First-principles data

Boltzmann equation in r²SCAN+U run on BaNi2F6 [Pnma], temperature: 300, grain: 20 finished: average phonon linewidth-to-frequency ratio at 300 K from the Boltzmann transport equation with r2SCAN+U = 3.06 %, relative contribution of phonon coherences to the lattice thermal conductivity at 300 K (BTE, r2SCAN+U) = 18.22 %
Boltzmann equation in r²SCAN+U run on Ca2VO3 [C2/m], temperature: 300 finished: average phonon linewidth-to-frequency ratio at 300 K from the Boltzmann transport equation with r2SCAN+U = 0.97 %
Boltzmann equation in r²SCAN+U run on Cu2Mg(PO4)2 [P21/c, No. 14], temperature: 300 finished: average phonon linewidth-to-frequency ratio at 300 K from the Boltzmann transport equation with r2SCAN+U = 3.60 %, relative contribution of phonon coherences to the lattice thermal conductivity at 300 K (BTE, r2SCAN+U) = 18.00 %
Boltzmann equation in r²SCAN+U run on B-site ordered inverse spinel NiFe2O4 [P4122, No. 91], temperature: 300 finished: average phonon linewidth-to-frequency ratio at 300 K from the Boltzmann transport equation with r2SCAN+U = 1.20 %, relative contribution of phonon coherences to the lattice thermal conductivity at 300 K (BTE, r2SCAN+U) = 2.56 %